Calculations on orthorhombic Si₂(CN₂)N₂ in #41 with derived from r2SCAN and from AFQMC on cohesion (with the RPA's size correction) yield a cohesive energy by AFQMC per volume of 0.4492 eV/Å³. Calculations on trigonal CaCu₂S₂ in #164 with derived from r2SCAN and from AFQMC on cohesion (with the RPA's size correction) yield a cohesive energy by AFQMC per volume of 0.2388 eV/Å³. Calculations on orthorhombic Ga₂AlN₃ in #36 with derived from r2SCAN and from AFQMC on cohesion (with the RPA's size correction) yield a cohesive energy by AFQMC per volume of 0.454 eV/Å³. With derived from r2SCAN and from AFQMC on cohesion (with the RPA's size correction), we obtain for tetragonal MgAl₂GeN₄ in #121 a cohesive energy by AFQMC per volume of 0.4682 eV/Å³. Calculations on tetragonal CuGaGeS₄ in #82 with derived from r2SCAN and from AFQMC on cohesion (with the RPA's size correction) yield a cohesive energy by AFQMC per volume of 0.1914 eV/Å³. Calculations on rock-salt YN in Fm-3m with derived from r2SCAN and from AFQMC on cohesion (with the RPA's size correction) yield a cohesive energy by AFQMC per volume of 0.4434 eV/Å³. Calculations on monoclinic YP₅ in #11 with derived from r2SCAN and from AFQMC on cohesion (with the RPA's size correction) yield a cohesive energy by AFQMC per volume of 0.2108 eV/Å³. Calculations on CaWO4 in I41/a with derived from r2SCAN and from AFQMC on cohesion (with the RPA's size correction) yield a cohesive energy by AFQMC per volume of 0.4942 eV/Å³. Calculations on chalcopyrite MgSiAs2 in I-42d with derived from r2SCAN and from AFQMC on cohesion (with the RPA's size correction) yield a cohesive energy by AFQMC per volume of 0.148 eV/Å³. Calculations on thortveitite-type Ca2As2O7 in C2/m with derived from r2SCAN and from AFQMC on cohesion (with the RPA's size correction) yield a cohesive energy by AFQMC per volume of 0.3444 eV/Å³. With derived from r2SCAN and from AFQMC on cohesion (with the RPA's size correction), we obtain for stannite-type Cu₂ZnSiTe₄ a cohesive energy by AFQMC per volume of 0.1177 eV/Å³. With derived from r2SCAN and from AFQMC on cohesion (with the RPA's size correction), we obtain for β-Zn2P2O7 in C2/m a cohesive energy by AFQMC per volume of 0.451 eV/Å³. Calculations on monoclinic B₄C in #8 with derived from r2SCAN and from AFQMC on cohesion (with the RPA's size correction) yield a cohesive energy by AFQMC per volume of 0.8914 eV/Å³. With derived from r2SCAN and from AFQMC on cohesion (with the RPA's size correction), we obtain for orthorhombic MgB₄ in #62 a cohesive energy by AFQMC per volume of 0.591 eV/Å³. Calculations on CuAl3P2Se2 in P-4m2 with derived from r2SCAN and from AFQMC on cohesion (with the RPA's size correction) yield a cohesive energy by AFQMC per volume of 0.1954 eV/Å³. With derived from r2SCAN and from AFQMC on cohesion (with the RPA's size correction), we obtain for monoclinic LiCaMgSiN₃ in #12 a cohesive energy by AFQMC per volume of 0.4034 eV/Å³.